- BiIn2SbO8 (Cmmm, #65), for T = 600 K: r2SCAN a-axis lattice thermal conductivity 9.6 W/(m·K), lattice thermal conductivity along the b axis 5.4 W/(m·K), κph ∥ c 10 W/(m·K)
- CuAu-I ordered InGaAs2 (P-4m2, #115): r²SCAN+rVV10 average on-site harmonic force constant for indium 144 N/m, average on-site harmonic force constant for gallium 136 N/m, average on-site harmonic force constant for arsenic 165 N/m
- Cd4OS3 (Pmn21, #31): r2SCAN hull distance 37 meV/atom, E_coh per atom 2.88 eV/atom, density 5.13 g/cm^3
- MgBeSi2As4 (I-4, #82): r2SCAN constant-volume specific heat capacity at 298 K 0.440 kJ/(kg K)
- BaTm2NiO5 (Immm): r²SCAN+U (remark: without LO-TO splitting) top zone-centre optical mode 806 cm^-1
- Ba2RhO4 (I41/acd, #142), for T = 300 K: r2SCAN (remark: metallic, and in good metals electrons carry most of the heat; the lattice part leaves out scattering by electrons, so may be too high) a-axis lattice thermal conductivity 2.8 W/(m·K), lattice thermal conductivity along the b axis 2.8 W/(m·K), κph ∥ c 1.6 W/(m·K)
- AgP2 (P21/c, #14): r²SCAN + SOC (remark: The undoped crystal's own electrons and holes change the coefficient by 10 μV/K or more up to 10¹⁸ per cm³ at 900 K, and the second set's often at heavier doping and lower temperature too. Those values hang on the gap, and on giving electrons and holes the same relaxation time. r2SCAN usually makes a gap too narrow. HSE06 gives these bands a gap of 1.23 eV) intrinsic carrier conc. (T = 600 K) 1.6e+16 cm⁻³, intrinsic carrier conc. (T = 900 K) 5.5e+17 cm⁻³
- Ag2HfF6 (P-62m), at 300 K: r2SCAN lattice thermal conductivity 1.8 W/(m·K), lattice thermal conductivity without isotope scattering 1.8 W/(m·K), lattice thermal conductivity at a grain size of 100 nm 1.7 W/(m·K), thermal diffusivity α (lattice only) 0.62 mm²/s, isochoric heat capacity Cv 2.92 MJ/(m³ K), anharmonic phonon linewidth as a percentage of phonon frequency (weighted by heat capacity) 6.9
- BaGdO3 (R-3c, #167): r2SCAN Δa/a0 in percent at a ΔV/V0 of 1% 0.29, percentage change in lattice constant c for a volume change of 1% 0.41
- CdZn4Se5 (R3m, #160): r2SCAN position of the strongest Raman peak 240 cm^-1, integrated intensity of the strongest Raman line as a percentage of the total 32, scattering efficiency of the strongest Raman line 65 ×10⁻⁹ per cm per sr, Raman efficiency summed over all modes 200 ×10⁻⁹ per cm per sr, average electronic contribution to the dielectric constant 6.50
- CdGa4As4Se (R3m): r²SCAN + SOC (remark: The undoped crystal's own electrons and holes change the coefficient by 10 μV/K or more up to 10¹⁸ per cm³ at 900 K, and the second set's often at heavier doping and lower temperature too. Those values hang on the gap, and on giving electrons and holes the same relaxation time. r2SCAN usually makes a gap too narrow. HSE06 gives these bands a gap of 1.04 eV) electrical conductivity per relaxation time σ/τ of the undoped material at 600 K 0.0049 ×10¹⁸ per Ω m s, electrical conductivity per relaxation time σ/τ of the undoped material at 900 K 0.073 ×10¹⁸ per Ω m s
- CoTaTe2 (P3m1): r²SCAN + SOC (remark: The undoped crystal's own electrons and holes change the coefficient by 10 μV/K or more up to 10¹⁹ per cm³ at 600 K and up to 10²⁰ at 900 K, and the second set's often at heavier doping and lower temperature too. Those values hang on the gap, and on giving electrons and holes the same relaxation time. r2SCAN usually makes a gap too narrow. HSE06 gives these bands a gap of 0.70 eV) electrical conductivity per relaxation time σ/τ of the undoped material at room temperature 0.0015 ×10¹⁸ per Ω m s, electrical conductivity per relaxation time σ/τ of the undoped material at 600 K 0.21 ×10¹⁸ per Ω m s, electrical conductivity per relaxation time σ/τ of the undoped material at 900 K 1.5 ×10¹⁸ per Ω m s
- SrAg2GeSe2S2 (C2, #5): r2SCAN (remark: signs depend on the cell's orientation) piezoelectric coefficient d34 14.4 pC/N, piezoelectric coefficient d36 -0.6 pC/N
- SmCrTeO6 (P-31c, #163): r²SCAN+U square root of the per-axis mean-square displacement (MSD) of Sm at 298 K 0.071 Å, square root of the per-axis mean-square displacement (MSD) of Cr at 298 K 0.061 Å, square root of the per-axis mean-square displacement (MSD) of Te at 298 K 0.056 Å, square root of the per-axis mean-square displacement (MSD) of O at 298 K 0.079 Å
- SnV4O12 (C2, #5): r2SCAN elastic modulus c44 16.8 GPa, elastic modulus c55 20.2 GPa, elastic modulus c66 37.9 GPa, elastic modulus c15 -7.6 GPa, elastic modulus c25 0.3 GPa, elastic modulus c35 -3.2 GPa
- Pt2TeSe3 (C2/m, #12): r²SCAN and r²SCAN+rVV10 maximum polar-mode LO frequency ωLO 221 cm^-1
- BaSr4O5 (C2/m, #12): r2SCAN constant-volume specific heat capacity at 298 K 0.398 kJ/(kg K)
- Be2GeSiP4 (I-4, #82): r2SCAN average LO phonon energy 56 meV
- Tl3TaS4 (I-43m, #217): r²SCAN+rVV10 (remark: has imaginary modes) maximum imaginary frequency in the phonon spectrum (given as negative) -7 cm^-1, maximum phonon wavenumber 429 cm^-1
- Cu2Ga2SeS3 (C2, #5), for T = 300 K: r2SCAN lattice thermal conductivity 9.1 W/(m·K), lattice thermal conductivity without isotope scattering 9.1 W/(m·K), lattice thermal conductivity at a grain size of 100 nm 3.5 W/(m·K), thermal diffusivity α (lattice only) 4.7 mm²/s, isochoric heat capacity Cv 1.95 MJ/(m³ K), anharmonic phonon linewidth as a percentage of phonon frequency (weighted by heat capacity) 2.5
- MgHgSe2 (Cm, #8), holes: r²SCAN + SOC (remark: The undoped crystal's own electrons and holes change the coefficient by 10 μV/K or more up to 10¹⁸ per cm³ at 900 K, and the second set's often at heavier doping and lower temperature too. Those values hang on the gap, and on giving electrons and holes the same relaxation time. r2SCAN usually makes a gap too narrow. HSE06 gives these bands a gap of 1.43 eV) S (900 K, doping 1e+18 cm⁻³) 652 uV/K, S (900 K, doping 1e+19 cm⁻³) 500 uV/K, S (900 K, doping 1e+20 cm⁻³) 308 uV/K, S (900 K, doping 1e+21 cm⁻³) 144 uV/K
- Ba4BiSbO (I4mm, #107): HSE06 + SOC Seebeck tensor component Saa at 600 K without doping 24 uV/K, Seebeck tensor component Saa at 900 K without doping 4 uV/K, c-axis Seebeck coefficient αc (undoped, T = 600 K) -441 uV/K, c-axis Seebeck coefficient αc (undoped, T = 900 K) -368 uV/K
- RhVO4 (I41md, #109): r2SCAN (remark: has imaginary modes) maximum imaginary frequency in the phonon spectrum (given as negative) -148 cm^-1, maximum phonon wavenumber 811 cm^-1, ωLO,max at Γ 811 cm^-1
- OsO3F2 (P21/c, #14): r²SCAN and r²SCAN+rVV10 ε_inf 3.26, ionic contribution to the dielectric constant 3.34, refractive index (RI) 1.81, Δn 0.136, below-bandgap Fresnel reflectance 0.082, electronic contribution to the polarizability 7.82 Å³ per formula unit